| Compound | Symmetry | Functional | Lowest optical phonon at the zone centre (negative if imaginary) [cm⁻¹] |
|---|---|---|---|
| Pt4S5Te3 | #156 | r²SCAN+rVV10 | 15.30 |